Task: estimate the PBEsol on HSE06 geometries result for the Au_{Si}–C_{i} center in diamond cubic silicon (space group Fd-3m) (charge 0, spin 3/2, about Cs symmetry, nucleus: Au with 5 Si at 2.48 to 2.64 Å, part of the defect, 3.57 Å from the atom with the most spin) (remark: a state with opposed spins is lower; the ground state is unsure; not a gapped ground state in this method).
Answer: net spin on the atom (in its Voronoi cell) 0.243 electrons

Task: estimate the ωB97X-D3(BJ) result for gaseous OCH2CF3 (name: 2,2,2-trifluoroethoxyl radical).
Answer: C-O bond length 1.358 Å, C-H bond length 1.102 Å, C-C distance 1.527 Å and C-F bond length 1.347 Å

Q: What does ωB97M-V//ωB97X-D3(BJ) give for the gas-phase dissociation SnMe3(NCO)⁻ → SnMe2(NCO)⁻ + CH3 (remark: not checked against measurements)?
A: The dissociation energy at 0 K is 0.68 eV.

Task: estimate the r2SCAN result for gallium(III) oxide (space group C2/m) (β-Ga2O3 type, a > c > b, monoclinic angle 104°, [101] tension, other stress components relaxed).
Answer: strain energy (at 10.9% tensile strain) 48.1 meV/atom, strain energy (at 11.7% tensile strain) 54.3 meV/atom and strain energy (at 12.5% tensile strain) 60.4 meV/atom

Q: What does transition-state theory on HSE06-D3(BJ)//r2SCAN+rVV10 give for dicarbonyl(methylcyclopentadienyl)(nitrosyl)molybdenum adsorbed on a full inhibitor layer of bis(dimethylamino)dimethylsilane (bound by SiMe2(NMe2)2 + H* → SiC4H12N* + C2H7N; 1.8 per nm²), less one molecule per cell, on a-Al2O3 (7.2 OH/nm²) (lateral cell area: 1.11 nm²) (remark: not checked against measurements; one patch of a glass that a learned potential made; the slab has a lower form; with estimated vibrations)?
A: The Arrhenius activation energy of molecular desorption (250 °C) is 1.05 eV, the log10 of the rate constant of molecular desorption in s⁻¹ (150 °C) is 6.7, the log10 of the rate constant of molecular desorption in s⁻¹ (250 °C) is 9.1 and the log10 of the rate constant of molecular desorption in s⁻¹ (350 °C) is 10.7.

Task: estimate the r2SCAN+rVV10 result for isolated Au atom on defective free-standing ML 1T-HfSe2 (one V_Se, upper Se sublayer) (at the saddle point for penetration through the sheet) (remark: the spin state depends on the k-mesh).
Answer: Hirshfeld moment of Au 0.00 μB and net spin moment 1 μB

Q: What does r2SCAN+rVV10 give for Hf(OtBu)4 adsorbed on hydroxylated monoclinic HfO2(-111), with 2.3 terminal OH and 2.3 bridging OH per nm² (coverage 0.57 × 10¹⁴ cm⁻², molecular state)?
A: The shortest bond from adsorbate Hf to surface O is 2.21 Å, the shortest bond from adsorbate O to surface Hf is 2.17 Å, the largest change in Hf-O bond length on adsorption is 0.243 Å, the largest change in C-O bond length on adsorption is 0.066 Å and the largest change in C-C bond length on adsorption is 0.011 Å.

Task: estimate the HSE06 result for Ti interstitial inside the layer of free-standing monolayer 2H-WSe2 (remark: the same atoms are lower as another defect; such sites, shapes and spins missed their lab check).
Answer: net spin moment (charge -1) 1 μB, distance from the Ti atom to its nearest neighbour, Se (charge -1) 2.45 Å, Bader charge of the Ti atom (charge -1) 1.38 e, net spin moment (charge -2) 0.0 μB, distance from the Ti atom to its nearest neighbour, Se (charge -2) 2.46 Å and Bader charge of the Ti atom (charge -2) 1.41 e

Task: estimate the optB88-vdW on rev-vdW-DF2 geometries result for an ordered monolayer of the phosphonic acid C6H2F5O3P (R-PO(OH)2 → RPO3H* + H*, R = pentafluorophenyl, H* on a surface anion) on clean Cu2O(111) (2.15 × 10¹⁴ molecules/cm², 2 per cell) (remark: this kind of calculation missed its lab check; such changes were mostly too negative; a non-stoichiometric surface may be more stable; a proton has passed between the heads, so the equation gives their average form; includes a rearrangement of the surface).
Answer: change in work function on coating (the step in the vacuum level, with no band bending) 0.50 eV

Q: What does r2SCAN + Landauer transport give for the Σ43 (335)[1-10] symmetric tilt grain boundary in fcc Au (remark: this method missed its lab check; a lower structure may exist)?
A: The specific resistance is 0.200 fΩ m², the mean electron reflection probability is 14.6 % and the Landauer conductance per area is 0.7323 ×10¹⁵ S/m².

Q: What does DD-PBE0 + transition-state theory with r2SCAN prefactors give for interstitial H in amorphous InGaZnO4 (cooled at 270 K/ps) (168-atom sample no. 2) (remark: a learned potential made the glass; the activation energy is too high, to judge by measurements)?
A: The log10 of the defect's diffusivity in cm²/s (charge +1, at 100 °C) is -21.6, the log10 of the defect's diffusivity in cm²/s (charge +1, at 200 °C) is -17.2, the log10 of the defect's diffusivity in cm²/s (charge +1, at 300 °C) is -14.4 and the log10 of the defect's diffusivity in cm²/s (charge +1, at 400 °C) is -12.4.

Q: What does r2SCAN + T-matrix and Boltzmann transport give for Ga on In's site in zinc-blende InAs (space group F-43m) (neutral, 1e20 defects/cm³) (remark: this method missed its lab check; the host's gap nearly or wholly closes in this functional)?
A: The lattice thermal conductivity at 300 K (free paths limited by boundaries to 20 nm) is 3.04 W/(m K), the lattice thermal conductivity at 300 K (free paths limited by boundaries to 100 nm) is 6.54 W/(m K) and the lattice thermal conductivity at 300 K (free paths limited by boundaries to 1000 nm) is 13.2 W/(m K).

Task: estimate the r2SCAN result for an Ru atom dissolved interstitially in amorphous Si3N4 (defect charge +3, EF at mid-gap, mean over cells (lowest-energy site in each)) (remark: not checked against measurements; a learned potential made the glass; the guest binds to a flaw of the glass in some cells).
Answer: solution energy (against bulk Ru) 5.95 eV and solution energy (against a free Ru atom) -0.33 eV

Task: estimate the PBE0-D3(BJ)//ωB97X-D3(BJ) result for the gas-phase dissociative ionization e⁻ + i-C3F7I → CF3CFICF2⁺ + F + 2 e⁻ (parent molecule: heptafluoro-2-iodopropane).
Answer: thermochemical threshold energy at 0 K 13.28 eV

Task: estimate the harmonic transition-state theory on r2SCAN+rVV10//rev-vdW-DF2 result for Al(C2H5)3F(ads) + TiF3(ads) → Al(C2H5)2F(ads) + Ti(C2H5)F3(ads) on Al-terminated γ-TiAl(110) (remark: the same calculation in rev-vdW-DF2 missed its lab check on barriers; the slab's lower magnetic state isn't used).
Answer: log10 of the backward rate constant in s⁻¹ (300 °C, per site at unit coverages) -1.4

Task: estimate the ωB97M-V//ωB97X-D3(BJ) result for gaseous RhH2Cl⁺ (doublet, rearranged, cation of: chlorodihydridorhodium) (remark: a ground state's spin is unsure).
Answer: electronic energy of the quartet relative to the doublet 0.11 eV

Task: estimate the HSE06 (partly with r2SCAN force constants) + T-matrix and Boltzmann transport result for F_{C} in 4H-silicon carbide (4H phase, F displaced from the C h site on relaxation, -1 charge state, 1×10²⁰ defects per cm³, without scattering by free carriers, isotropic average) (remark: the same calculation in r2SCAN missed its lab check on dopants that give free carriers; the defect's scattering is probably a little low; from a small supercell, whose images affect the defect strongly).
Answer: reduction of the lattice thermal conductivity at 300 K 63 % and added thermal resistivity at 300 K 3.7 m K/kW

Q: What does HSE06 on r2SCAN geometries give for an O atom (bonded to 1 Ga and 2 Zn; 2.88 Å from the defect) at an O vacancy holding one H (charge +1; as H on metal; the missing O was bonded to 1 In and 2 Zn; nearest metals Zn at 1.9 Å, In at 2.1 Å, Zn at 2.4 Å, Zn at 3.0 Å and Zn at 3.0 Å) in amorphous InGaZnO_x (In/Ga/Zn molar ratio 1/3/6) (remark: such values missed their lab check; a learned potential made the glass; the sign means little, as η is near 1)?
A: The quadrupole coupling C_Q of ¹⁷O is 2.10 MHz.

Q: What does r2SCAN+rVV10 give for an Ir self-adatom on Ir(111) with 25 at.% Pt in the outermost layer (remark: not checked against measurements; the added element's arrangement is assumed)?
A: The hopping diffusion barrier in the easiest direction is 0.893 eV.

Q: What does HSE06 give for V_O + H near the interface of a-Al2O3 on a-InGa3Zn2O8 (1.1 Å into the a-InGa3Zn2O8 from interface 1) (remark: one site in one model; a metastable level; the glass itself may hold the carrier; the passivant doesn't stay bonded at the defect; includes a wider rearrangement of the stack; this method missed its lab check)?
A: The transition level above valence band of amorphous InGa3Zn2O8 (+2/+1) is 2.54 eV.

Task: estimate the PBEsol result for a single Cu adatom at a close-packed step, with Sb in every second site of its edge, of Cu(100) (remark: the same calculation in r2SCAN+rVV10 missed its lab check on metal adatoms; the adatom is metastable, as it's lower once it enters or rearranges the surface; the added element's arrangement is assumed).
Answer: adsorption energy at the step's foot, from the free atom (negative if bound) -3.663 eV

Q: What does DLPNO-CCSD(T)/CBS//B3LYP-D4 plus ωB97M-V/SMD solvation give for the Si(NH2)3-NH2 + H2O reaction in aqueous solution (Si–N cleavage, silicon nitride cluster model) (model with 3 extra explicit waters, reacting associatively in pure water) (remark: this method missed its lab check; ωB97M-V's Si-N barriers are far below those from measured etch rates)?
A: The Gibbs energy barrier at 25 °C (largest rise from the reactants or any minimum reached first) is 83.5 kJ/mol and the log10 of the Eyring rate per bond in s⁻¹ (25 °C, in pure water) is -1.8.

Task: estimate the r2SCAN-D4//ωB97X-D3(BJ) result for vapor-phase SiH4 addition to MoO2Br2 producing MoH(O)(SiH3O)Br2 (remark: not checked against measurements).
Answer: activation enthalpy at 298 K (from separated reactants, singlet path) 78.5 kJ/mol

Task: estimate the a collision-limit estimate on CCSD(T)//PBE0-D3(BJ) result for the gas-phase reaction InMe2Et → InMeEt + Me (remark: not checked against measurements).
Answer: log10 of an upper bound on the high-pressure rate constant in s⁻¹ (200 °C) -11.4, log10 of an upper bound on the high-pressure rate constant in s⁻¹ (300 °C) -6.3 and log10 of an upper bound on the high-pressure rate constant in s⁻¹ (400 °C) -2.7